DFT results

Task: estimate the r²SCAN result for vanadium incorporated on the Ti sublattice in dititanium nitride [P42/mnm].
Answer: μ(V) 0 Bohr magnetons, defect relaxation volume -2.9 Å^3 and shortest V-N interatomic distance 2.03 angstrom

Q: What does PBEsol on r2SCAN geometries give for vanadium diffusing by the vacancy mechanism in Ni2Al3 intermetallic [P-3m1] (occupying the Al lattice site, associated with a missing Al atom)?
A: The local magnetic moment on V in the transition state is 0 Bohr magnetons.